Calculations on substitutional Sb on the Ge site in germanium diselenide (GeSe$_2$) [Fdd2] (site 16b at 0.12 0.14 -0.02) with hybrid DFT (HSE06) yield a transition level above valence band (+1/0) of 1.34 eV, a transition level below conduction band (+1/0) of 1.14 eV, a transition level above valence band (0/-1) of 1.59 eV and a transition level below conduction band (0/-1) of 0.89 eV.
Calculations on a neutral vacancy on the O sublattice in bazirite (barium zirconium silicate) (site 6k at 0.42 0.28 0.25, O-rich) with DFT (r2SCAN) yield a unrelaxed formation energy of 6.58 eV and a change of net moment of 0.0 μB.